MACE-MPA-0 (machine-learned potential) predicts that Ge$_{7}$Si$_{6}$C (R3m, no. 160) (under 12 GPa) has an atomic volume of 18.3 Å³/atom.